First-principles data

ωB97X-D3(BJ) gives HfHCl₃ + H₂ → HfH₂Cl₂ + HCl (gas-phase protonolysis) a Hf-H bond length in the first product (bond formed by the reaction) of 1.84 Å, a Mayer bond order of the new Hf-H bond in the first product of 0.97, a first product's Hirshfeld charge on hafnium of 0.69 e, a H-Cl bond length in the second product (bond formed by the reaction) of 1.28 Å and a second-product Mayer bond order for the newly created H–Cl bond of 0.99.

DFT-PBEsol gives cubic ruthenium monosilicide [Pm-3m] (in shear on (123) along [-1-11], other stresses relaxed) (remark: past the first instability in r2SCAN) a true (Cauchy) shear stress when sheared by 17.5% of 18.4 GPa, a true (Cauchy) shear stress when sheared by 19.2% of 18.5 GPa, a true (Cauchy) shear stress when sheared by 21% of 18.4 GPa and a true (Cauchy) shear stress when sheared by 24.5% of 17.7 GPa.

optB88-vdW//rev-vdW-DF2 gives the reaction Ni(dmap)2(g) + CH3CH(CH3)OH(g) → Ni(s) + CH3C(CH3)O(g) + 2 HCN(g) + 2 CO(g) + 6 CH4(g) (dmap: 1-dimethylamino-2-propoxide) (remark: this method missed its lab check, putting depositions too far uphill) an electronic energy change of the reaction, ΔE of 2.59 eV, a reaction free energy at 200 °C with each gas at 1 bar of -5.26 eV, a reaction free energy at 300 °C with each gas at 1 bar of -6.70 eV and a reaction free energy at 400 °C with each gas at 1 bar of -8.13 eV.

PBE0-D3(BJ)/SMD//B3LYP-D4 gives the aqueous reaction of HF with B(OH)₂-OSi(OH)₃ (a model cluster for borosilicate glass) that breaks the B–O bond (4 further explicit waters, etchant at 1 mol/L, associative path) (remark: this method missed its lab check) an overall free-energy barrier ΔG‡ (25 °C, largest climb from the reactants or any earlier minimum) of 48.2 kJ mol⁻¹ and a log10 of the per-bond transition state theory rate in s⁻¹ at 25 °C in 1 M etchant of 4.4.

r²SCAN+rVV10 gives GaMe3 adsorbed on AlN(0001), with OH on three in four of the top Al atoms and H2O on the rest (coverage 1.00 per nm², intact) (remark: not checked against measurements; the slab has an unscreened polarization field; the surface is metastable, as it has a lower form; a bond of the surface opens) an adsorbate binding energy E_b (more negative = stronger binding) of -0.88 eV.

r²SCAN+rVV10 predicts that one Mo adatom on 0.25 ML I/Cu(111) (remark: this method missed its lab check on metal adatoms; the adatom is only metastable, as it can enter the surface; the adatom is metastable, as it's lower once it enters or rearranges the surface; the added element's arrangement is assumed) has an adsorption energy relative to the free atom (negative = bound) of -3.449 eV.

binary-encounter-Bethe (BEB) theory on G0W0 levels//ωB97X-D3(BJ) predicts that gaseous Ru(CO)2 (name: dicarbonylruthenium) (remark: not checked against measurements) has a peak electron-impact total ionization cross section (TICS) of 13.5 Å² and an electron energy at which the ionization cross section peaks of 80 eV.

DFT-r2SCAN gives a substitutional Pb impurity at the Li site (Pb(Li)) in LiNbO3-type lithium tantalate a d_NN(Pb–O) at q = +3 of 2.09 Å, an off-centre displacement of the Pb atom at charge +3 of 0.10 Å, a d_NN(Pb–O) at q = +1 of 2.30 Å and an off-centre displacement of the Pb atom at charge +1 of 0.44 Å.

rev-vdW-DF2 gives AlCl3 adsorbed on Al-terminated RuAl(100) precovered with 2.5 Me-amd per nm² (1.61 nm² cell, Me-amd: N,N'-dimethylacetamidinate) (remark: this method missed its lab check on clean surfaces; the layer rearranges into a higher form than its reference, and a lower one may exist; the clean surface's cell may differ in width) a change in adsorbate binding energy from the clean surface (positive = weakened, negative = strengthened) of 0.15 eV.

DFT-r2SCAN gives an O atom (bonded to 1 In and 3 Zn; 1.97 Å from the defect) at interstitial H (charge +1; as a hydroxyl; nearest metals Zn at 2.4 Å, In at 2.5 Å, In at 2.6 Å, In at 2.7 Å and Zn at 2.8 Å) in a-In-Zn-O (cation ratio In:Zn = 2:1) (remark: such values missed their lab check; a learned potential made the glass) a C_Q(¹⁷O) of -2.16 MHz and an electric field gradient asymmetry parameter of 0.83.

DFT-HSE06 gives a substitutional C impurity at the O site paired with the K interstitial (C(O)–Kᵢ) in α-quartz silica [P3₂21] (net spin 2 μB at charge +1 and 1 μB at charge 0, in a metastable form at charge 0) (remark: the carrier changes its orbital on the way; from an extrapolated curve; such barriers missed their lab check, and real ones can be far lower) an E_b,n (classical, CC diagram, q = +1 before capture) of 1.27 eV.

DFT-HSE06 gives near-interface As vacancy in Al₂O₃/In₀.₅Ga₀.₅As(110) (0.6 Å into the In0.5Ga0.5As from interface 1, the upper (110) face of In0.5Ga0.5As against Al2O3, at a site bonded to 1 Al + 2 Ga + 1 In) (remark: one site in one model; includes a wider rearrangement of the stack; not converged with the cell's size; this method missed its lab check; includes rebonding) an offset ΔQ of the potential energy minima in the configuration coordinate diagram, +1/-1 of 31.8 amu^½ Å.

RPBE//rev-vdW-DF2 gives Al(C₂H₅)₃(ads) on (Al,Ni)-terminated NiAl(110) with PF₃(ads) already present at 2.1 nm⁻² (0.94 nm² cell) (remark: the same calculation in rev-vdW-DF2 missed its lab check on clean surfaces) an adsorption energy ΔE_ads (exothermic negative) of 0.72 eV and a change in adsorbate binding energy from the clean surface (positive = weakened, negative = strengthened) of 0.56 eV.

r²SCAN+rVV10 predicts that Si/Ti co-substituted Pca2₁ ZrO₂ (Si on 3.12% of cation sites, Ti on 3.12% of cation sites) (stress-free, one quasi-random Zr30SiTiO64 cell, uniform polarization reversal with the polar and spacer layers swapping roles) (remark: the polar phase is strongly distorted) has a mean anion travel with respect to the cation sublattice of 0.363 Å and an effective anion charge averaged over the switching path of -1.97 e.

rev-vdW-DF2 predicts that the reaction CH3CH* → CH2CH* + H* on Si-terminated HfSi(210) (axes b < c < a) has a C–H distance in the transition state, breaking bond of 1.83 Å, a ν‡ (magnitude of the imaginary frequency, fixed slab) of 871 cm⁻¹, a transition-state net Bader charge of the adsorbate of -1.46 e and a ZPE correction to the forward barrier of -0.15 eV.

DFT-HSE06 predicts that N on O's site in θ-Al2O3 [C2/m] (on the O site with 3 Al neighbours at a mean 1.79 Å, net spin 0 μB at charge +1 and 1 μB at charge 0) (remark: a lower electronic state was found; such values missed their lab check) has a lattice relaxation energy in charge state +1, starting from the relaxed structure of charge state 0 of 2.02 eV, a S_HR in charge state +1, from the geometry of charge state 0 of 23, an accepting-mode phonon energy ħΩ for charge state +1, along the +1/0 configuration coordinate of 83 meV, a lattice relaxation energy in charge state 0, starting from the relaxed structure of charge state +1 of 4.53 eV, a S_HR in charge state 0, from the geometry of charge state +1 of 99 and an accepting-mode phonon energy ħΩ for charge state 0, along the +1/0 configuration coordinate of 44 meV.

ωB97X-D3(BJ) gives gaseous Pt(CO)3(CNMe)⁻ (doublet, in loosely held pieces, anion of: tricarbonyl(methyl isocyanide)platinum) a zero-point vibrational energy (ZPVE) of 1.872 eV.

DFT-r2SCAN gives polar orthorhombic (Pca21) Hf0.25Zr0.75O2 with Ti on 6.25% of the cation sites (stress-free, one quasi-random Zr23Hf7Ti2O64 cell) (remark: not checked against measurements) a cell length a of 5.276 Å, a cell length b of 5.042 Å and a c-axis lattice constant of 5.075 Å.

RPBE//r²SCAN+rVV10 gives the ligand transfer F* + SiHCl(CH3)2 → Cl* + SiHF(CH3)2, which hands Cl to the added Zn atom (originally bonded to 5 F) on ZnF₂(110) carrying one additional ZnF₂ formula unit (1.65 nm² cell) (remark: r2SCAN+rVV10 missed its lab check on barriers) an activation energy from the adsorbed state of 0.89 eV, an energy of the TS referenced to the separated reactants of 0.42 eV and a reverse barrier height referenced to the adsorbed products of 1.16 eV.

RPBE gives diffusion of the pair of substitutional Cl and a vacancy on Si sites along the Σ5 (210)[001] symmetric tilt grain boundary in fluorite NiSi2 (remark: not checked against measurements) a point-defect segregation energy from bulk NiSi₂ (negative if exothermic) of -1.28 eV.

DFT-r2SCAN predicts that the He interstitial (Heᵢ) in cubic titanium carbide [Fm-3m] (another low site, He takes a site of C and pushes that atom out, He next to 6 Ti and 4 C, host C displaced off the lattice sites, 0.43 Å from the nearest ideal C site) (remark: rough, from a coarse k-mesh) has a defect relaxation volume of 9.2 Å3.

HISS predicts that a vacant Mg site (Va(Mg)) in magnesium oxide (net spin 4 μB at charge +2 and 3 μB at charge +1) (remark: the spin is unsure; such values missed their lab check) has a lattice relaxation energy in charge state +2, starting from the relaxed structure of charge state +1 of 1.29 eV, a S_HR in charge state +2, from the geometry of charge state +1 of 20, an accepting-mode phonon energy ħΩ for charge state +2, along the +2/+1 configuration coordinate of 56 meV, a lattice relaxation energy in charge state +1, starting from the relaxed structure of charge state +2 of 1.34 eV, a S_HR in charge state +1, from the geometry of charge state +2 of 20 and an accepting-mode phonon energy ħΩ for charge state +1, along the +2/+1 configuration coordinate of 62 meV.

DFT-r2SCAN gives the N interstitial (Nᵢ) in Aurivillius-phase strontium bismuth tantalate [Cmc2₁] (remark: a lower state may be missing; the spin is unsure) a no. of unpaired e⁻ (charge +5) of 0.0, a no. of unpaired e⁻ (charge +3) of 0.0, a no. of unpaired e⁻ (charge 0) of 1, a no. of unpaired e⁻ (charge -1) of 0.0, a no. of unpaired e⁻ (charge -3) of 0.0 and a m_loc(N), q = 0, PAW-sphere projection of 0.38 μB.

HSE06 on r²SCAN geometries predicts that an O atom (bonded to 2 Ga and 1 Zn; 3.60 Å from the defect) at interstitial H (charge -1; as H on metal; nearest metals Ga at 1.6 Å, Zn at 2.0 Å, Ga at 3.1 Å, Zn at 3.1 Å and Zn at 3.2 Å) in amorphous Ga-Zn oxide (Ga:Zn = 5:1) (remark: such values missed their lab check; a learned potential made the glass; usually not the lowest form at this charge; includes a lasting rearrangement of the glass) has a C_Q(¹⁷O) of 5.40 MHz.